Formula, Space group, Functional, Remark, Result
Ba2NiTeO6, Fm-3m, Boltzmann equation in the hybrid HSE06, without scattering by spins, ratio of the best direction's lattice thermal conductivity to the worst's at 300 K by the Boltzmann equation in HSE06 1.00; lattice thermal conductivity in its worst direction at 300 K by the Boltzmann equation in HSE06 4.96 W/(m K); mean lattice thermal conductivity at 300 K by the Boltzmann equation in HSE06 4.96 W/(m K)
triclinic NiV2O6, -, Boltzmann equation in the hybrid HSE06, without scattering by spins, ratio of the best direction's lattice thermal conductivity to the worst's at 300 K by the Boltzmann equation in HSE06 1.70; lattice thermal conductivity in its worst direction at 300 K by the Boltzmann equation in HSE06 3.25 W/(m K); mean lattice thermal conductivity in HSE06 at 300 K 4.45 W/(m K)
CrVO4-III, -, Boltzmann equation in the hybrid HSE06, without scattering by spins, ratio of the best direction's lattice thermal conductivity to the worst's at 300 K by the Boltzmann equation in HSE06 1.12; lattice thermal conductivity in its worst direction at 300 K by the Boltzmann equation in HSE06 26.73 W/(m K); mean lattice thermal conductivity in HSE06 at 300 K 28.35 W/(m K)
LiSi2N3, Cmc21, Boltzmann equation in the hybrid HSE06, -, "ratio of the best direction's lattice thermal conductivity to the worst's at 300 K by the Boltzmann equation in HSE06 1.37; lattice thermal conductivity in its worst direction at 300 K by the Boltzmann equation in HSE06 50.15 W/(m K); mean width of the phonons, as a share of their frequency, in HSE06 at 300 K 0.4 %; mean lattice thermal conductivity at 300 K by the Boltzmann equation in HSE06 61.63 W/(m K)"
HAsO3, P21/c, Boltzmann equation in the hybrid HSE06+D3, relaxed again to an a axis 12% shorter than its try's, "ratio of the best direction's lattice thermal conductivity to the worst's at 300 K by the Boltzmann equation in HSE06 10.35; share of the lattice thermal conductivity that is tunnelling between modes at 300 K by the Boltzmann equation in HSE06 5.00 %; mean width of the phonons, as a share of their frequency, at 300 K by the Boltzmann equation in HSE06 3.70 %; lattice thermal conductivity in its worst direction at 300 K by the Boltzmann equation in HSE06 1.54 W/(m K); mean lattice thermal conductivity in HSE06 at 300 K 6.69 W/(m K)"
CuSnF6, P-1, Boltzmann equation in the hybrid HSE06, without scattering by spins, ratio of the best direction's lattice thermal conductivity to the worst's at 300 K by the Boltzmann equation in HSE06 2.07; lattice thermal conductivity in its worst direction at 300 K by the Boltzmann equation in HSE06 1.88 W/(m K); mean lattice thermal conductivity in HSE06 at 300 K 2.96 W/(m K)
Ca2LaSnN, P4/mmm, Boltzmann equation in the hybrid HSE06, "without scattering by electrons; metallic, and in good metals electrons carry most of the heat; the lattice part leaves out scattering by electrons, so may be too high", ratio of the best direction's lattice thermal conductivity to the worst's at 300 K by the Boltzmann equation in HSE06 1.06; lattice thermal conductivity in its worst direction at 300 K by the Boltzmann equation in HSE06 2.74 W/(m K); mean lattice thermal conductivity at 300 K by the Boltzmann equation in HSE06 2.79 W/(m K); mean lattice thermal conductivity in HSE06 at 300 K in grains of 50 nm 2.2 W/(m K)
MgV2O5, Cmcm, Boltzmann equation in the hybrid HSE06, without scattering by spins, ratio of the best direction's lattice thermal conductivity to the worst's at 300 K by the Boltzmann equation in HSE06 1.65; lattice thermal conductivity in its worst direction at 300 K by the Boltzmann equation in HSE06 5.19 W/(m K); mean lattice thermal conductivity in HSE06 at 300 K 6.74 W/(m K)
MoO(PO4), Cc, Boltzmann equation in the hybrid HSE06, without scattering by spins, ratio of the best direction's lattice thermal conductivity to the worst's at 300 K by the Boltzmann equation in HSE06 2.46; lattice thermal conductivity in its worst direction at 300 K by the Boltzmann equation in HSE06 2.98 W/(m K); mean lattice thermal conductivity at 300 K by the Boltzmann equation in HSE06 4.45 W/(m K)
ordered Mg0.2Zn0.8O, P3m1, Boltzmann equation in the hybrid HSE06, -, "ratio of the best direction's lattice thermal conductivity to the worst's at 300 K by the Boltzmann equation in HSE06 1.86; lattice thermal conductivity in its worst direction at 300 K by the Boltzmann equation in HSE06 21.92 W/(m K); mean width of the phonons, as a share of their frequency, at 300 K by the Boltzmann equation in HSE06 0.88 %; mean lattice thermal conductivity in HSE06 at 300 K 34.5 W/(m K)"
spinel Ni2GeO4, -, Boltzmann equation in the hybrid HSE06, without scattering by spins, ratio of the best direction's lattice thermal conductivity to the worst's at 300 K by the Boltzmann equation in HSE06 1.00; lattice thermal conductivity in its worst direction at 300 K by the Boltzmann equation in HSE06 34.67 W/(m K); mean lattice thermal conductivity at 300 K by the Boltzmann equation in HSE06 34.67 W/(m K)
BaMgCrF7, P21/c, Boltzmann equation in the hybrid HSE06, without scattering by spins, ratio of the best direction's lattice thermal conductivity to the worst's at 300 K by the Boltzmann equation in HSE06 1.32; lattice thermal conductivity in its worst direction at 300 K by the Boltzmann equation in HSE06 1.57 W/(m K); mean lattice thermal conductivity in HSE06 at 300 K 1.8 W/(m K)
ordered Ga0.5Al0.5O, R-3m, Boltzmann equation in the hybrid HSE06, -, "ratio of the best direction's lattice thermal conductivity to the worst's at 300 K by the Boltzmann equation in HSE06 1.89; lattice thermal conductivity in its worst direction at 300 K by the Boltzmann equation in HSE06 23.37 W/(m K); mean width of the phonons, as a share of their frequency, in HSE06 at 300 K 1.1 %; mean lattice thermal conductivity at 300 K by the Boltzmann equation in HSE06 37.24 W/(m K)"
Y5CuS4, C2/m, Boltzmann equation in the hybrid HSE06, "without scattering by electrons; metallic, and in good metals electrons carry most of the heat; the lattice part leaves out scattering by electrons, so may be too high", ratio of the best direction's lattice thermal conductivity to the worst's at 300 K by the Boltzmann equation in HSE06 1.23; lattice thermal conductivity in its worst direction at 300 K by the Boltzmann equation in HSE06 10.46 W/(m K); mean lattice thermal conductivity in HSE06 at 300 K 11.75 W/(m K)
Gd3AlO6, Cmc21, Boltzmann equation in the hybrid HSE06, without scattering by spins, ratio of the best direction's lattice thermal conductivity to the worst's at 300 K by the Boltzmann equation in HSE06 1.79; lattice thermal conductivity in HSE06 at 300 K in the worst direction 2.96 W/(m K); mean lattice thermal conductivity at 300 K by the Boltzmann equation in HSE06 4.06 W/(m K)
ordered HgSe0.25S0.75, R3m, Boltzmann equation in the hybrid HSE06, "without scattering by electrons; metallic, and in good metals electrons carry most of the heat; the lattice part leaves out scattering by electrons, so may be too high", ratio of the best direction's lattice thermal conductivity to the worst's at 300 K by the Boltzmann equation in HSE06 1.09; lattice thermal conductivity in its worst direction at 300 K by the Boltzmann equation in HSE06 1.22 W/(m K); mean lattice thermal conductivity at 300 K by the Boltzmann equation in HSE06 1.26 W/(m K)
V4O7, P-1, Boltzmann equation in the hybrid HSE06, without scattering by spins, ratio of the best direction's lattice thermal conductivity to the worst's at 300 K by the Boltzmann equation in HSE06 1.34; lattice thermal conductivity in its worst direction at 300 K by the Boltzmann equation in HSE06 10.34 W/(m K); mean lattice thermal conductivity in HSE06 at 300 K 12.06 W/(m K)
BaTa4O6, P4/mmm, Boltzmann equation in the hybrid HSE06, "without scattering by electrons; metallic, and in good metals electrons carry most of the heat; the lattice part leaves out scattering by electrons, so may be too high", ratio of the best direction's lattice thermal conductivity to the worst's at 300 K by the Boltzmann equation in HSE06 2.17; lattice thermal conductivity in its worst direction at 300 K by the Boltzmann equation in HSE06 7.62 W/(m K); mean lattice thermal conductivity in HSE06 at 300 K 13.55 W/(m K)
Gd6MnPo2, P-62m, Boltzmann equation in the hybrid HSE06, "without scattering by electrons or spins, k-mesh untested; metallic, and in good metals electrons carry most of the heat; the lattice part leaves out scattering by electrons, so may be too high", ratio of the best direction's lattice thermal conductivity to the worst's at 300 K by the Boltzmann equation in HSE06 1.32; lattice thermal conductivity in its worst direction at 300 K by the Boltzmann equation in HSE06 1.02 W/(m K); mean lattice thermal conductivity in HSE06 at 300 K 1.13 W/(m K)
AlSiO3, P-31m, Boltzmann equation in the hybrid HSE06, -, "ratio of the best direction's lattice thermal conductivity to the worst's at 300 K by the Boltzmann equation in HSE06 2.16; lattice thermal conductivity in its worst direction at 300 K by the Boltzmann equation in HSE06 43.91 W/(m K); mean width of the phonons, as a share of their frequency, in HSE06 at 300 K 0.5 %; mean lattice thermal conductivity at 300 K by the Boltzmann equation in HSE06 77.88 W/(m K)"
VO, Pmmn, Boltzmann equation in the hybrid HSE06, without scattering by spins, ratio of the best direction's lattice thermal conductivity to the worst's at 300 K by the Boltzmann equation in HSE06 1.37; lattice thermal conductivity in its worst direction at 300 K by the Boltzmann equation in HSE06 49.38 W/(m K); mean lattice thermal conductivity in HSE06 at 300 K 58.3 W/(m K)
PdCrF6, P-1, Boltzmann equation in the hybrid HSE06, without scattering by spins, ratio of the best direction's lattice thermal conductivity to the worst's at 300 K by the Boltzmann equation in HSE06 1.67; lattice thermal conductivity in its worst direction at 300 K by the Boltzmann equation in HSE06 7.10 W/(m K); mean lattice thermal conductivity in HSE06 at 300 K 9.4 W/(m K)
La2SnTe, C2/c, Boltzmann equation in the hybrid HSE06, "without scattering by electrons; metallic, and in good metals electrons carry most of the heat; the lattice part leaves out scattering by electrons, so may be too high", ratio of the best direction's lattice thermal conductivity to the worst's at 300 K by the Boltzmann equation in HSE06 1.16; lattice thermal conductivity in its worst direction at 300 K by the Boltzmann equation in HSE06 12.14 W/(m K); mean lattice thermal conductivity in HSE06 at 300 K 13.2 W/(m K)
NiGeO3, R-3, Boltzmann equation in the hybrid HSE06, without scattering by spins, ratio of the best direction's lattice thermal conductivity to the worst's at 300 K by the Boltzmann equation in HSE06 1.13; lattice thermal conductivity in its worst direction at 300 K by the Boltzmann equation in HSE06 15.58 W/(m K); mean lattice thermal conductivity in HSE06 at 300 K 16.94 W/(m K)